Task: estimate the DFT-PBEsol result for Fr2Cs2CuBr3 (francium cesium copper bromide) [Cmmm].
Answer: direction-averaged optical dielectric constant 3.185 and zero-frequency electronic refractive index (directional average) 1.785

Task: estimate the HISS result for La5AgS8 [F-43m].
Answer: calculated energy band gap 3.46 eV

Q: What does WC give for YCu3As2 (yttrium copper arsenide) [P-3m1] (in the unit cell of YCu3P2)?
A: The DOS within ~0.2 eV of EF is 0.091 states/eV per atom.

Task: estimate the HSE03 result for WC-type MoC (-2% biaxial strain parallel to (0001)).
Answer: lowest zone-center optical phonon frequency (negative if imaginary) 554.5 cm⁻¹